Within r2SCAN meta-GGA, Cu5AuZnGa2 (Cmc21) is found to have an electric field gradient V_zz at Zn of -2.87 ×10²¹ V/m², a (V_xx − V_yy)/V_zz at the Zn site of 0.38, an unsigned quadrupole coupling constant (QCC) of Zn of 8.46 MHz and a highest-frequency Zn NQR line of 2.47 MHz.

Within r2SCAN+rVV10, Cs2BeGeSe4 (Fddd) is found to have an electric field gradient V_zz at Cs of 6.30 ×10²¹ V/m², a (V_xx − V_yy)/V_zz at the Cs site of 0.10, an unsigned quadrupole coupling constant (QCC) of Cs of 0.522 MHz, a highest-frequency Cs NQR line of 0.112 MHz, an electric field gradient V_zz at Be of 0.023 ×10²¹ V/m² and a (V_xx − V_yy)/V_zz at the Be site of 0.22.